| Crystal | Symmetry | Method | Remark | ΔE_mix vs. R3m Al2AsSb and R3m Al2PSb [meV per atom] |
|---|---|---|---|---|
| Al8AsP3Sb4 | R3m | GGA-PBE | doubtful: it includes the strain energy of another functional's geometry | 1.157 |